{"compound": "tetragonal LaOs₄B₄", "space_group": "P4₂/n", "system": "r²SCAN geometry", "method": "r²SCAN+SOC", "a-axis ρ₀λ figure of merit in the constant-mean-free-path approximation [×10⁻¹⁶ Ω m²]": 30.0, "ρ₀λ product along c (constant mean free path approximation) [×10⁻¹⁶ Ω m²]": 17.7, "ratio λ/⟨σ⟩ of mean free path to direction-averaged conductivity (constant λ) [×10⁻¹⁶ Ω m²]": 24.4}